Calculated properties

Cs3TbAc2Se6 [C2/m] | r2SCAN+rVV10 | heat of formation: -2.07 eV atom⁻¹
PbCuAs2O7 [P2_1/c] | r2SCAN+U | maximum sphere-projected spin moment: 0.73 μ_B | relative energy of the lowest-lying non-altermagnetic spin structure (lowest altermagnet taken as zero): -0.2 meV per magnetic atom
Sr2Ca3Ga2 [C2/m] | r2SCAN | g(EF): 0.83 per eV per atom
FeNiPt2 [Pmmm] | r2SCAN | volume: 13.5 Å³/atom
TeBr4 [C2/c] | r2SCAN+rVV10 | heat of formation: -0.40 eV atom⁻¹; vs experiment: formation enthalpy = -195.1 kJ/mol (298 K)
Pt7InSn2Bi2 [I4/mmm] | r2SCAN | mean Bader basin volume V_Bader of Pt: 21.1 Å3 | mean Bader basin volume V_Bader of In: 12.9 Å3 | mean Bader basin volume V_Bader of Sn: 22.7 Å3 | mean Bader basin volume V_Bader of Bi: 24.3 Å3
Rb4ScU3S8 [R-3m] | r2SCAN+rVV10 | NN Sc–S separation: 2.68 Å | NN U–S separation: 2.80 Å | NN Rb–S separation: 3.27 Å
Sr3PtGa10O20 [C2/m] | r2SCAN | effective mass of electrons along the crystallographic b axis: 0.35 m_0 | effective electron mass at 7° to the [10−1] direction: 0.36 m_0 | electron effective mass along a direction 23° from the reciprocal axis c*: 0.41 m_0
NiV3O8 [P1] | r2SCAN+U | effective density of states in the valence band at room temperature: 2.3e+20 cm⁻³ | energy separation to the next valence band of the same spin: 0.16 eV | magnitude of the VBM offset between spin channels: 0.72 eV
Hf2NiP2 [P6_3/mmc] | r2SCAN | G: 94.4 GPa | modulus of elasticity in tension: 241 GPa | Poisson ratio: 0.27 | theoretical density: 10.2 g/cm^3 | K: 174 GPa | A^U: 0.29
ZrPt3 [P6_3/mmc] | r2SCAN | R(450 nm): 56 % | R(550 nm): 57 % | R(633 nm): 58 % | R(650 nm): 57 %
CsCr(NH3)6(ClO4)2Cl2 [R-3] | r2SCAN+U+rVV10 | heat of formation: -0.61 eV atom⁻¹
Cu2CrSe4 [I-42m] | r2SCAN+rVV10 | volume: 21.8 Å³/atom
Pd8Zn2Si [Immm] | r2SCAN | L*: 82 | CIELAB a*: 0.00 | CIELAB b*: 5 | C*ab: 5
La3Pt4As2 [C2/m] | r2SCAN | mean Bader basin volume V_Bader of La: 20.8 Å3 | mean Bader basin volume V_Bader of Pt: 24.6 Å3 | mean Bader basin volume V_Bader of As: 21.7 Å3
RuBi4I2 [I4/m] | r2SCAN+rVV10 | mh* along c: 1.2 m_0